DFT results

Mn<sub>Mg</sub> in rutile magnesium difluoride was studied in HSE06 hybrid DFT (remark: this method missed its lab check on levels), where its PL FWHM (300 K, electron capture, initial charge +1) equals 1.05 eV.